| formula | symmetry | case | theory | result |
|---|---|---|---|---|
| cubic BaF$_{6}$Nb | Fm$\bar{3}$m | with the lattice vectors of SrNbF$_{6}$ | PBEsol+DMFT | maximum dynamically screened moment of a d shell in the paramagnetic state 0.904 μ_B; largest instantaneous d-electron local moment 1.285 μ_B |
| cubic CoHfNi$_{4}$ | F$\bar{4}$3m | with the lattice vectors of HfPtNi$_{4}$ | PBEsol+DMFT | maximum dynamically screened moment of a d shell in the paramagnetic state 1.597 μ_B; largest instantaneous d-electron local moment 1.842 μ_B |
| tetragonal HfPd$_{8}$ | I4/mmm | - | PBEsol+DMFT | maximum dynamically screened moment of a d shell in the paramagnetic state 0.045 μ_B; largest instantaneous d-electron local moment 0.703 μ_B; quasiparticle mass renormalization 1.082 |
| trigonal BaO$_{6}$RhSc | P$\bar{3}$1c | (0001) biaxial strain, ε$_{∥}$ = -3%, ε$_{⊥}$ = 0 | PBEsol+DMFT | maximum dynamically screened moment of a d shell in the paramagnetic state 0.597 μ_B; largest instantaneous d-electron local moment 1.650 μ_B; quasiparticle mass renormalization 1.425 |
| orthorhombic CaO$_{4}$Ti$_{2}$ | Cmcm | strained +1.5% in shear between [100] and [001] | PBEsol+DMFT | maximum dynamically screened moment of a d shell in the paramagnetic state 0.223 μ_B; largest instantaneous d-electron local moment 1.335 μ_B; quasiparticle mass renormalization 1.442 |
| Ba2MnMoO6 | Fm-3m | - | PBEsol+DMFT | maximum dynamically screened moment of a d shell in the paramagnetic state 4.680 μ_B; largest instantaneous d-electron local moment 4.713 μ_B |
| trigonal ordered Ta$_{0.5}$Nb$_{0.5}$S$_{2}$ | P$\bar{3}$m1 | - | PBEsol+DMFT | maximum dynamically screened moment of a d shell in the paramagnetic state 0.243 μ_B; largest instantaneous d-electron local moment 1.690 μ_B; quasiparticle mass renormalization 1.090 |
| rhombohedral C$_{4}$Hf$_{3}$NV$_{2}$ | R3m | - | PBEsol+DMFT | maximum dynamically screened moment of a d shell in the paramagnetic state 0.319 μ_B; largest instantaneous d-electron local moment 1.807 μ_B; quasiparticle mass renormalization 1.265 |